{"compound": "hexagonal BaCl2", "space_group": "P-62m", "system": "(10-10) face, slab thickness = 20.8 Å", "method": "HSE06@PBE", "calculated band gap [eV]": 5.93}
{"compound": "monoclinic Si3CGe2", "space_group": "Cm", "system": "boron dopant on a silicon site (site 2 of 6), sublattice concentration 1/18", "method": "PBE", "near-Fermi-level density of states (DOS, window half-width ≈ 0.4 eV) [states/eV per atom]": 0.086}
{"compound": "MgTe", "system": "(10-10) film, about 7 Å thick, with S for the outermost Te", "method": "HSE06", "calculated E_g (direct) [eV]": 2.203}
{"compound": "monoclinic NbTe2", "space_group": "C2/m", "system": "(0 1 0) face, slab thickness = 5.5 Å", "method": "PBEsol", "mean distance to the closest neighbouring atom [angstrom]": 2.673, "film thickness t from the outermost nuclear positions [angstrom]": 4.141, "separation of the closest pair of atoms [angstrom]": 2.563}
{"compound": "trigonal ordered MgS0.25Te0.75", "space_group": "P3m1", "system": "bismuth dopant on a tellurium site (site 2 of 3), sublattice concentration 1/12", "method": "WC", "remark": "doubtful: the moment doesn't fit the electron count, so bands are partly filled on this k-mesh", "total spin moment per cell [μB]": 0.672, "largest local spin magnetic moment μ_spin [μB]": 0.158}
{"compound": "SrCaMg2O8", "space_group": "P-1", "method": "PBEsol", "average bond length from Sr to its 6 closest atoms [angstrom]": 2.515}
{"compound": "hexagonal-diamond Ge", "system": "(11-20) face, 6.0 Å thick hydrogen-passivated film", "method": "rSCAN", "valence band maximum below the vacuum level [eV]": 5.20}
{"compound": "hcp Cu", "space_group": "P63/mmc", "system": "(0001) face, slab thickness = 19.1 Å", "method": "PET-OMat-S (machine-learned potential)", "E_surf [J m⁻²]": 1.40, "experimental value": "Cu (Fm-3m): mean surface energy 1.78 J/m²"}